Computed values

We ran r²SCAN on Ag3BiCd2O6 (space group C2/m) and found that its field gradient Vzz (Bi) is 9.24 ×10²¹ V/m², its field gradient's asymmetry (Bi) is 0.01, its quadrupole coupling size (Bi) is 94.3 MHz, its highest NQR line (Bi) is 15.7 MHz, its field gradient Vzz (Cd) is 6.80 ×10²¹ V/m² and its field gradient's asymmetry (Cd) is 0.00.
When Ga2AlAsTe3 (space group Cm) is calculated with GW (G0W0@r²SCAN), the theoretical least direct gap is 1.14 eV, the quasiparticle weight at valence top is 0.76, the quasiparticle weight at conduction bottom is 0.78, the theoretical band gap with spin-orbit coupling is 1.07 eV and the theoretical least direct gap with spin-orbit coupling is 1.07 eV.
We ran r²SCAN on Sc5In2Si (space group I4/mcm) and found that its magnetisation is 0.041 T and its spin polarisation at Fermi level is 12 %.
When Y2Rh2In (space group C2/c) is calculated with r²SCAN, the field gradient Vzz (Y) is 4.99 ×10²¹ V/m², the field gradient's asymmetry (Y) is 0.86, the field gradient Vzz (Rh) is 9.36 ×10²¹ V/m², the field gradient's asymmetry (Rh) is 0.89, the field gradient Vzz (In) is -11.8 ×10²¹ V/m² and the field gradient's asymmetry (In) is 0.02.
When IrCeSb (space group Pnma) is calculated with r²SCAN, the volume is 22.4 Å³/atom.
When GaCoLa4 (space group C2/c) is calculated with r²SCAN, the hydrostatic bulk modulus is 23.9 GPa.
When shandite-type Ni3Pb2Se2 (space group R-3m) is calculated with r²SCAN, the plasma frequency is 2.29 eV, the rms Fermi velocity is 2.84 ×10⁵ m/s, the resistivity times mean free path is 32.6 ×10⁻¹⁶ Ω m², the lowest plasma frequency is 2.06 eV, the highest plasma frequency is 2.40 eV and the resistivity times mean free path along best axis is 30.3 ×10⁻¹⁶ Ω m².
We ran r²SCAN on Y2CuGa2 (space group C2/m) and found that its states at the Fermi level is 0.44 per eV per atom.
When Zn2Pt9Hf (space group P4/mmm) is calculated with r²SCAN, the quadrupole coupling size (Zn) is 0.855 MHz and the highest NQR line (Zn) is 0.257 MHz.
We ran r²SCAN on Ga2(HPO3)3 (space group P63/m) and found that its field gradient Vzz (Ga) is 1.04 ×10²¹ V/m², its field gradient's asymmetry (Ga) is 0.00, its quadrupole coupling size (Ga) is 4.31 MHz, its highest NQR line (Ga) is 2.16 MHz, its field gradient Vzz (H) is 1.79 ×10²¹ V/m² and its field gradient's asymmetry (H) is 0.01.
When K2MnU2Se6 (space group C2/m) is calculated with r²SCAN+rVV10, the mean Bader charge (K) is 0.81 e, the mean Bader charge (Mn) is 1.21 e, the mean Bader charge (U) is 1.96 e and the mean Bader charge (Se) is -1.12 e.
We ran r²SCAN+U+rVV10 shifted to the HSE06 gap on Mg2VBr6 (space group P-31m) and found that its onset of direct absorption at 1 per μm is 5.39 eV, its theoretical onset above band gap is 0.99 eV, its onset of direct absorption at 10 per μm is 6.12 eV, its direct absorption at 589 nm is 0.00 per μm and its efficiency of an ideal solar cell 0.5 μm thick by direct absorption is 0.0 %.
When LiNa2K3TeO6 (space group Cc) is calculated with r²SCAN, the energy above hull is 0.0 meV/atom, the cohesive energy is 3.66 eV/atom, the density is 3.52 g/cm³ and the formation energy with spin-orbit coupling is -1.681 eV/atom.
We ran r²SCAN+U on FeAgGe2O6 (space group C2/c) and found that its gap slope with pressure is 0.6 meV/GPa, its theoretical gap slope with log volume is -0.06 eV, its theoretical least direct gap slope with log volume is 0.17 eV, its log moment slope with log volume is 0.06 and its hydrostatic bulk modulus is 110 GPa.
When Ga5Au2Ca (space group Immm) is calculated with r²SCAN, the reflectance (450 nm) is 67 %, the reflectance (550 nm) is 69 %, the reflectance (633 nm) is 69 % and the reflectance (650 nm) is 69 %.
We ran r²SCAN on GaYCa2O (space group P4/mmm) and found that its electrons per atom (filled shells, O 2p) is 5.2 and its band centre from the Fermi level (filled shells, O 2p) is -5.82 eV.